Simulation summary

- ordered Cs₀.₅K₀.₅Ag₂Cl₂I₀.₅Br₀.₅ [Pm, No. 6]: PW91 (remark: doubtful: it includes the strain energy of another functional's geometry) ΔH_mix relative to Cs₂Ag₄Cl₄IBr (Pm) and K₂Ag₄Cl₄IBr (Pm) 2.933 meV per atom